Calculated properties

compound & symmetry & theory & result \\
\hline
SrFe$_4$Sb$_{12}$ & Im$\bar{3}$ & r²SCAN & atomic volume 23.1 A^3/atom \\
BaSrYWO$_6$ & P$\bar{1}$ & r²SCAN & atomic volume 14.4 A^3/atom \\
ThOs2Ge2 & I4/mmm & r²SCAN & net magnetic moment μ 0.00 μB/atom \\
LaCo2H6 & Cmmm & r²SCAN & B$_0$ 97 GPa \\